amorphous InGaZnO4 of low density (5.53 g/cm³), O atom (bonded to 1 In, 1 Ga and 2 Zn at 1.90 to 2.18 Å), defect-free, quenched sample 7; HSE06 on r²SCAN geometries (remark: such values missed their lab check; a learned potential made the glass; the sign means little, as η is near 1); ¹⁷O quadrupole coupling constant (C_Q): 1.92 MHz